DFT results

| Compound | Space group | System | Theory | Remark | Result |
|---|---|---|---|---|---|
| SrLaAuIn | F-43m, cubic | Lu_{La}, on 1 of 8 sublattice sites | vdW-DF2 | doubtful: it includes the strain energy of another functional's geometry | ΔE_sub 0.67 eV |
| YPd4Zn8 | C2/m, monoclinic | neutral V_{Pd} (site 2 of 2), 26-atom supercell, elemental reference states | r2SCAN | - | defect formation enthalpy ΔH_f 1.94 eV |
| V10Si6C | P-31m, trigonal | W_{V} (site 3 of 3), on 1 of 20 sublattice sites | HSE06 | - | ΔE_sub 0.75 eV |
| Cd5SSeTe3(010) | Cm, monoclinic | d_slab = 4.4 Å | PBEsol | - | surface energy per unit area 0.25 J/m² |
| L12 VPd3 | - | Fe_{V}, on 1 of 8 sublattice sites | PBEsol | doubtful | total magnetization of the cell 12.01 μB |
| Ba2MgAg3Zn4 | P-4m2, tetragonal | neutral V_{Ag} (4-fold site), 30-atom supercell, elemental reference states | PBEsol | - | defect formation enthalpy ΔH_f 1.03 eV |
| ordered In0.625Ga0.375As | P3m1, trigonal | neutral Ga_{In} (site 3 of 3), 32 atoms/cell | LDA | - | computed energy gap between occupied and unoccupied states 0.000 eV |
| ordered Ga0.5Al0.5As | P3m1, trigonal | neutral V_{Al} (site 2 of 3), 48 atoms/cell | LDA | doubtful: the moment doesn't fit the electron count, so bands are partly filled on this k-mesh | total magnetization of the cell 1.108 μB; largest atomic spin magnetic moment 0.489 μB |
| PdAl4Si(110) | I4_1/amd, tetragonal | d_slab = 4.2 Å | TM | doubtful: it includes the strain energy of another functional's geometry | surface energy per unit area 1.35 J/m² |
| Co8Al(101) | I4/mmm, tetragonal | d_slab = 9.4 Å | BLYP | - | net magnetic moment μ 1.37 Bohr magnetons per atom |
| ScTiGe4 | - | (010)-cut slab, thickness: approx. 9 Å, indexing: ordered cell, substitution: Lu for outermost Sc | PBEsol | - | computed electronic band gap 0.00 eV |
| PtIn2(101) | I4/mcm, tetragonal | d_slab = 10.6 Å | PBEsol | - | surface energy per unit area 0.91 J/m² |
| AlB2-type YB2 | P6/mmm | - | WC | - | density of states within about 0.4 eV of the Fermi energy 0.347 states/eV per atom |
| In2GaPAs2 | Pm, monoclinic | - | r2SCAN | - | E_f -0.39 eV atom⁻¹ |
| MnSbSe2Br | Pnma, orthorhombic | - | HISS | not the ground state | net magnetic moment μ 1.00 Bohr magnetons per atom |
| MoCuAl2 | P4/mmm, tetragonal | In_{Al}, dopant: In, 12.5% | PBEsol | - | density of states within about 0.4 eV of the Fermi energy 0.562 states/eV per atom; total magnetization of the cell 0.000 μB; largest atomic spin magnetic moment 0.000 μB |
| RuInPb | Imma, orthorhombic | - | r2SCAN | - | density of states within about 0.4 eV of the Fermi energy 0.663 states/eV per atom |
| Ta2VO6 | P42/mnm | (100) surface, 7.1 Å film | MGGAC | not the ground state | largest atomic spin magnetic moment 2.506 μB |
| FeIr2 | P-3m1, trigonal | - | MACE-MPA-0 (machine-learned potential) | - | K_0 284 GPa |
| BaNi4Ga6 | P-6m2 | neutral Ni vacancy (8-fold site), 33-atom cell | HSE06 | - | density of states within about 0.4 eV of the Fermi energy 0.334 states/eV per atom |
| Ca2Pt3Sn | R-3m, rhombohedral | - | r2SCAN | - | a-axis length 5.660 Å; c lattice constant 12.92 Å |
| rhombohedral KNbO3 | - | Mg_{Nb}, dopant: Mg, 14.3% | HSE06 | - | computed largest E_g near the Fermi energy 3.069 eV; computed energy gap between occupied and unoccupied states 0.366 eV; total magnetization of the cell 3 μB; largest atomic spin magnetic moment 0.371 μB |
| Ti4AlC2S | P-6m2 | (11-20) surface, 7.8 Å film | HSE06 | doubtful: it includes the strain energy of another functional's geometry | surface energy per unit area 2.50 J/m² |
| Cs3CoH6 | Fm-3m, cubic | neutral V_{H}, 30-atom supercell, elemental reference states | PBEsol | - | defect formation enthalpy ΔH_f 1.22 eV |